When InAlSiO4 [P63] is calculated with r2SCANh, the calculated band gap is 2.39 eV.

We ran HSE06 on MgZnSi2O6 [No. 148] and found that its calculated band gap is 5.86 eV.

When Sc2SeS2 [No. 71] is calculated with r2SCAN, the calculated band gap is 1.57 eV.

We ran r2SCAN on KBa4Nb3S12 [P-1] and found that its calculated band gap is 2.68 eV.

We ran HSE06 on CaIrO3-type sodium magnesium fluoride and found that its calculated band gap is 9.25 eV.

We ran HSE06 on BeCN2 [No. 36] and found that its calculated band gap is 2.04 eV.

When Cs2Tl2V2O7 [P-3m1] is calculated with HSE06, the calculated band gap is 3.46 eV.

We ran HSE06+D3 on Cs2Te [Pnma] and found that its calculated band gap is 2.79 eV.